DFT results

DFT (r2SCAN) predicts that tetragonal ScNiRhGe3 (I4/mmm, No. 139) has a number of electrons in occupied 3d states per Sc atom of 1.8, a centroid of the occupied Sc 3d PDOS (E_F = 0) of -2.18 eV, a number of electrons in occupied 3d states per Ni atom of 8.9, a centroid of the occupied Ni 3d PDOS (E_F = 0) of -2.72 eV, a number of electrons in occupied 4d states per Rh atom of 8.4 and a centroid of the occupied Rh 4d PDOS (E_F = 0) of -2.98 eV.
DFT (r2SCAN) predicts that tetragonal Zr4NbAl3 (I4/mcm, No. 140) has a number of electrons in occupied 4d states per Zr atom of 3.1, a centroid of the occupied Zr 4d PDOS (E_F = 0) of -1.44 eV, a number of electrons in occupied 4d states per Nb atom of 4.3, a centroid of the occupied Nb 4d PDOS (E_F = 0) of -1.70 eV, a number of electrons in occupied 3p states per Al atom of 2.3 and a centroid of the occupied Al 3p PDOS (E_F = 0) of -2.02 eV.
DFT (r2SCAN) predicts that tetragonal MgMn2Ni9 (P4/mmm, No. 123) has a number of electrons in occupied 3d states per Mn atom of 5.7, a centroid of the occupied Mn 3d PDOS (E_F = 0) of -2.55 eV, a number of electrons in occupied 3d states per Ni atom of 8.9 and a centroid of the occupied Ni 3d PDOS (E_F = 0) of -2.00 eV.
DFT (r2SCAN) predicts that orthorhombic SrCaPd2Al4 (Amm2, No. 38) has a number of electrons in occupied 4d states per Pd atom of 9.4, a centroid of the occupied Pd 4d PDOS (E_F = 0) of -3.94 eV, a number of electrons in occupied 3p states per Al atom of 2.5 and a centroid of the occupied Al 3p PDOS (E_F = 0) of -2.63 eV.
DFT (r2SCAN) predicts that Ni5Cu2Zn2 (C2/m) has a number of electrons in occupied 3d states per Ni atom of 9.0, a centroid of the occupied Ni 3d PDOS (E_F = 0) of -1.69 eV, a number of electrons in occupied 3d states per Cu atom of 9.8, a centroid of the occupied Cu 3d PDOS (E_F = 0) of -3.13 eV, a number of electrons in occupied 3d states per Zn atom of 10 and a centroid of the occupied Zn 3d PDOS (E_F = 0) of -7.43 eV.
DFT (r2SCAN) predicts that rhombohedral La8RhIr3Au3 (R-3m, No. 166) has a number of electrons in occupied 5d states per Ir atom of 8.0, a centroid of the occupied Ir 5d PDOS (E_F = 0) of -2.60 eV, a number of electrons in occupied 5d states per Au atom of 9.6 and a centroid of the occupied Au 5d PDOS (E_F = 0) of -5.03 eV.
DFT (r2SCAN) predicts that Ca6NiAg2 (P21/c) has a number of electrons in occupied 3d states per Ni atom of 9.2, a centroid of the occupied Ni 3d PDOS (E_F = 0) of -1.61 eV, a number of electrons in occupied 4d states per Ag atom of 9.9 and a centroid of the occupied Ag 4d PDOS (E_F = 0) of -5.05 eV.
r2SCAN+rVV10 predicts that triclinic C14H14ClNO2S (P-1, No. 2) has a number of electrons in occupied 2p states per N atom of 3.9, an occupied N 2p band centre relative to the VBM of -5.22 eV, a number of electrons in occupied 3p states per S atom of 1.6, an occupied S 3p band centre relative to the VBM of -7.55 eV, a number of electrons in occupied 3p states per Cl atom of 5.1 and an occupied Cl 3p band centre relative to the VBM of -3.17 eV.
DFT (r2SCAN) gives tetragonal La2YAu2 (P4/mbm, No. 127) a number of electrons in occupied 5d states per La atom of 2.4, a centroid of the occupied La 5d PDOS (E_F = 0) of -1.95 eV, a number of electrons in occupied 4f states per La atom of 0.2, a centroid of the occupied La 4f PDOS (E_F = 0) of -1.87 eV, a number of electrons in occupied 4d states per Y atom of 1.8 and a centroid of the occupied Y 4d PDOS (E_F = 0) of -1.25 eV.
DFT (r2SCAN) predicts that rhombohedral LaY3Au4 (R-3m, No. 166) has a number of electrons in occupied 5d states per Au atom of 9.6 and a centroid of the occupied Au 5d PDOS (E_F = 0) of -5.00 eV.
DFT (r2SCAN) gives tetragonal ErSi2 (I41/amd, No. 141) a number of electrons in occupied 5d states per Er atom of 2.3, a centroid of the occupied Er 5d PDOS (E_F = 0) of -3.27 eV, a number of electrons in occupied 3p states per Si atom of 2.9 and a centroid of the occupied Si 3p PDOS (E_F = 0) of -4.46 eV.
DFT (r2SCAN) gives Dy2Cu2In (P4/mbm) a number of electrons in occupied 5p states per In atom of 2.5 and a centroid of the occupied In 5p PDOS (E_F = 0) of -2.14 eV.
r2SCAN+rVV10 gives rhombohedral Pb5I2F8 (R3m, No. 160) a number of electrons in occupied 2p states per F atom of 5.6 and an occupied F 2p band centre relative to the VBM of -3.49 eV.
DFT (r2SCAN) gives triclinic YTa3O9 (P1, No. 1) a number of electrons in occupied 4d states per Y atom of 1.1, an occupied Y 4d band centre relative to the VBM of -2.80 eV, a number of electrons in occupied 5d states per Ta atom of 2.3, an occupied Ta 5d band centre relative to the VBM of -3.82 eV, a number of electrons in occupied 2p states per O atom of 4.9 and an occupied O 2p band centre relative to the VBM of -2.36 eV.
DFT (r2SCAN) gives trigonal KTlTeF6 (P-31c, No. 163) a number of electrons in occupied 3p states per K atom of 6.0, an occupied K 3p band centre relative to the VBM of -12.09 eV, a number of electrons in occupied 6s states per Tl atom of 1.9, an occupied Tl 6s band centre relative to the VBM of -3.01 eV, a number of electrons in occupied 6p states per Tl atom of 0.3 and an occupied Tl 6p band centre relative to the VBM of -3.99 eV.
r2SCAN+rVV10 gives monoclinic Cs2Rb3KCl6 (C2/m, No. 12) a number of electrons in occupied 5p states per Cs atom of 6.0, an occupied Cs 5p band centre relative to the VBM of -5.75 eV, a number of electrons in occupied 4p states per Rb atom of 6.0, an occupied Rb 4p band centre relative to the VBM of -8.19 eV, a number of electrons in occupied 3p states per K atom of 6.0 and an occupied K 3p band centre relative to the VBM of -11.07 eV.
DFT (r2SCAN) gives rhombohedral TlPF6 (R-3m, No. 166) a number of electrons in occupied 6s states per Tl atom of 2.0, an occupied Tl 6s band centre relative to the VBM of -0.84 eV, a number of electrons in occupied 6p states per Tl atom of 0.3, an occupied Tl 6p band centre relative to the VBM of -3.41 eV, a number of electrons in occupied 3p states per P atom of 0.8 and an occupied P 3p band centre relative to the VBM of -6.17 eV.
DFT (r2SCAN) predicts that tetragonal Tl2BaP4O12 (I-4, No. 82) has a number of electrons in occupied 6s states per Tl atom of 1.9, an occupied Tl 6s band centre relative to the VBM of -2.24 eV, a number of electrons in occupied 6p states per Tl atom of 0.5, an occupied Tl 6p band centre relative to the VBM of -3.03 eV, a number of electrons in occupied 5p states per Ba atom of 5.9 and an occupied Ba 5p band centre relative to the VBM of -9.67 eV.
DFT (r2SCAN) predicts that orthorhombic K2Au(IO3)5 (Cmc21, No. 36) has a number of electrons in occupied 2p states per O atom of 4.9 and an occupied O 2p band centre relative to the VBM of -2.27 eV.
DFT (r2SCAN) gives Cr2MnFe (Pmmm) a number of electrons in occupied 3d states per Cr atom of 5.1, a centroid of the occupied Cr 3d PDOS (E_F = 0) of -2.64 eV, a number of electrons in occupied 3d states per Mn atom of 5.7, a centroid of the occupied Mn 3d PDOS (E_F = 0) of -3.08 eV, a number of electrons in occupied 3d states per Fe atom of 6.9 and a centroid of the occupied Fe 3d PDOS (E_F = 0) of -2.11 eV.
DFT (r2SCAN) gives cubic CaLaCuAg (F-43m, No. 216) a number of electrons in occupied 4d states per Ag atom of 9.8 and a centroid of the occupied Ag 4d PDOS (E_F = 0) of -5.21 eV.
DFT (r2SCAN) gives ZnSi64 (P-43m) a number of electrons in occupied 3d states per Zn atom of 9.9, an occupied Zn 3d band centre relative to the VBM of -8.53 eV, a number of electrons in occupied 3p states per Si atom of 2.8 and an occupied Si 3p band centre relative to the VBM of -4.42 eV.
DFT (r2SCAN) predicts that cubic Ti2RuIr (Fm-3m, No. 225) has a number of electrons in occupied 3d states per Ti atom of 2.8, a centroid of the occupied Ti 3d PDOS (E_F = 0) of -3.36 eV, a number of electrons in occupied 4d states per Ru atom of 7.4, a centroid of the occupied Ru 4d PDOS (E_F = 0) of -3.49 eV, a number of electrons in occupied 5d states per Ir atom of 7.9 and a centroid of the occupied Ir 5d PDOS (E_F = 0) of -4.36 eV.
DFT (r2SCAN) gives monoclinic AgRhF5 (C2/c, No. 15) a number of electrons in occupied 4d states per Ag atom of 9.7, a centroid of the occupied Ag 4d PDOS (E_F = 0) of -1.62 eV, a number of electrons in occupied 4d states per Rh atom of 6.8, a centroid of the occupied Rh 4d PDOS (E_F = 0) of -3.17 eV, a number of electrons in occupied 2p states per F atom of 5.5 and a centroid of the occupied F 2p PDOS (E_F = 0) of -4.49 eV.
r2SCAN+rVV10 gives In3SBr7 (P3m1) a number of electrons in occupied 5s states per In atom of 0.9, an occupied In 5s band centre relative to the VBM of -5.34 eV, a number of electrons in occupied 5p states per In atom of 1.5, a number of electrons in occupied 3p states per S atom of 4.6, an occupied S 3p band centre relative to the VBM of -1.30 eV and a number of electrons in occupied 4p states per Br atom of 5.3.
DFT (r2SCAN) gives hexagonal ScRu6P4 (P-6m2, No. 187) a number of electrons in occupied 3d states per Sc atom of 1.8, a centroid of the occupied Sc 3d PDOS (E_F = 0) of -2.57 eV, a number of electrons in occupied 4d states per Ru atom of 7.3, a centroid of the occupied Ru 4d PDOS (E_F = 0) of -2.87 eV, a number of electrons in occupied 3p states per P atom of 3.4 and a centroid of the occupied P 3p PDOS (E_F = 0) of -5.20 eV.
DFT (r2SCAN) gives Ba2Hf3O8 (C2/m) a number of electrons in occupied 5p states per Ba atom of 5.9, an occupied Ba 5p band centre relative to the VBM of -10.08 eV, a number of electrons in occupied 5d states per Hf atom of 1.7, an occupied Hf 5d band centre relative to the VBM of -2.63 eV, a number of electrons in occupied 2p states per O atom of 5.1 and an occupied O 2p band centre relative to the VBM of -1.67 eV.
DFT (r2SCAN) predicts that orthorhombic LaAg2In3 (Immm, No. 71) has a number of electrons in occupied 5d states per La atom of 2.3, a centroid of the occupied La 5d PDOS (E_F = 0) of -2.19 eV, a number of electrons in occupied 4f states per La atom of 0.2, a centroid of the occupied La 4f PDOS (E_F = 0) of -1.38 eV, a number of electrons in occupied 4d states per Ag atom of 9.7 and a centroid of the occupied Ag 4d PDOS (E_F = 0) of -5.18 eV.
DFT (r2SCAN) gives trigonal NbWMo (P3m1, No. 156) a number of electrons in occupied 4d states per Nb atom of 4.2, a centroid of the occupied Nb 4d PDOS (E_F = 0) of -2.30 eV, a number of electrons in occupied 5d states per W atom of 4.9, a centroid of the occupied W 5d PDOS (E_F = 0) of -2.47 eV, a number of electrons in occupied 4d states per Mo atom of 5.2 and a centroid of the occupied Mo 4d PDOS (E_F = 0) of -2.47 eV.
r2SCAN+rVV10 predicts that triclinic C12H12CuN2O8 (P-1, No. 2) has a number of electrons in occupied 2p states per C atom of 2.4, an occupied C 2p band centre relative to the VBM of -5.61 eV, a number of electrons in occupied 2p states per O atom of 4.8 and an occupied O 2p band centre relative to the VBM of -4.42 eV.
DFT (r2SCAN) gives monoclinic Mg4PtSn (C2/c, No. 15) a number of electrons in occupied 5d states per Pt atom of 9.4, a centroid of the occupied Pt 5d PDOS (E_F = 0) of -3.63 eV, a number of electrons in occupied 5s states per Sn atom of 1.8, a centroid of the occupied Sn 5s PDOS (E_F = 0) of -7.49 eV, a number of electrons in occupied 5p states per Sn atom of 4.2 and a centroid of the occupied Sn 5p PDOS (E_F = 0) of -2.54 eV.
r2SCAN+rVV10 predicts that monoclinic C10H10FeN12O2 (P21/c, No. 14) has a number of electrons in occupied 3d states per Fe atom of 6.5, an occupied Fe 3d band centre relative to the VBM of -0.78 eV, a number of electrons in occupied 2p states per C atom of 2.3, an occupied C 2p band centre relative to the VBM of -6.30 eV, a number of electrons in occupied 2p states per O atom of 5.0 and an occupied O 2p band centre relative to the VBM of -5.93 eV.